[HSE12] Al2AsSb [P3m1], (11-20) slab, 6.3 Å thick layer: electron affinity = 4.2 eV
[DFT (LDA)] Sb2SSe2 [R3m], ultrathin sheet, layer count 3 (remark: doubtful: the smearing may have much effect on the result): electron affinity = 5.9 eV
[DFT (LDA)] Pt2Hf2S3Se5, ultrathin sheet (remark: doubtful): electron affinity = 5.2 eV
[DFT-PBEsol] vacancy-ordered double perovskite potassium hexachlorotitanate(IV) [Fm-3m], (111) slab, 22.5 Å thick layer: electron affinity = 4.6 eV
[mBEEF] CaS2C2O6F6 [R-3], ultrathin sheet, 1 monolayer: electron affinity = 1.4 eV
[BEEF-vdW] ilmenite-type ZnSnO3 [R-3], (11-20) surface, 10.6 Å film: electron affinity = 5.7 eV
[DFT (r2SCAN)] VTiO4, (110) slab, thickness ≈ 14 Å, indexed as {112} in the underlying tetragonal cell: electron affinity = 5.2 eV
[HISS+SOC] W2SrBaO8 [I-4m2], (100) slab, 3.9 Å thick layer: electron affinity = 2.0 eV